DFT results

CdGa₂SeS₃ [P1]
functional: hybrid DFT (HSE06)
calculated minimum direct energy gap: 3.00 eV
calculated band gap with SOC: 2.96 eV

LaAs₂P₃ [P2₁/m]
functional: DFT (r2SCAN)
La 5d electron count per atom (filled states): 1.9
lanthanum 5d band centre (filled states only, Fermi level at zero): -3.60 eV
La 4f electron count per atom (filled states): 0.2
lanthanum 4f band centre (filled states only, Fermi level at zero): -1.99 eV
As 4s electron count per atom (filled states): 1.6
arsenic 4s band centre (filled states only, Fermi level at zero): -11.08 eV

Tl₂CaPtO₆ (thallium calcium platinum oxide) [P2₁/c]
functional: DFT (r2SCAN)
NN Pt–O separation: 1.97 Å
NN Ca–O separation: 2.23 Å
NN Tl–O separation: 2.23 Å

ordered In₀.₅Ga₀.₅S [I4/mcm]
functional: DFT (r2SCAN)
reflectance dip wavelength: 530 nm
reflectivity at the bottom of the spectral dip: 26 %

AgZnCoF6 [Cc]
functional: r2SCAN+U
hole effective mass along the c axis: 4.5 m_0
effective mass of holes in the a direction: 6.5 m_0
m_h* along b: 7.8 m_0

AgTe₂Se [R3m]
functional: r2SCAN+rVV10
calculated band gap with SOC: 0.00 eV

La₂SnI₈ (lanthanum tin iodide) [C2/m]
functional: r2SCAN+rVV10
I 5p electron count per atom (filled states): 5.2
normalized first moment of the occupied I 5p projected density of states about the VBM: -2.20 eV

Cs₂CuMnCl₆ (cesium copper manganese chloride) [P4/nmm]
functional: r2SCAN+U+rVV10 shifted to the HSE06 gap
refractive index at 589 nm (E ⊥ c): 2.92
index of refraction for c-polarized light (589 nm): 2.15